DFT results

Ga₃Al₅N₃As₅ (Cm), +1.5% equibiaxial strain in (100) | DFT-LDA | calculated band-gap energy 0.00 eV
Mg2TlGaI8 (Cmmm) | GGA-PBE | calculated band-gap energy 0.00 eV